DFT results

Cs2TeI4Cl2 (space group I4/mmm)
functional: PBEsol
ΔEf: -1.14 eV per atom

Li2Ba2ZrSe4S (space group Cm)
functional: PBEsol
harmonic mean of the directional hole effective masses: 0.510 m0
Hill shear modulus: 21.92 GPa
VRH-averaged elastic modulus E: 55.56 GPa
maximum zone-centre phonon frequency ω_max of the modelled cell: 413.8 cm-1
mixing energy relative to Li2Ba2ZrS5 and Li2Ba2ZrSe5 in the C2/m structure: 7.914 meV/atom
νH: 0.268

Co3PdN (cobalt palladium nitride) (space group Pm-3m)
functional: PET-OMat-S (machine-learned potential)
volume: 11.0 Å^3/atom

PbZn3Se2Te2 (space group Cm)
functional: PBEsol
mean bond length at the Zn site for 4-fold coordination: 2.576 angstrom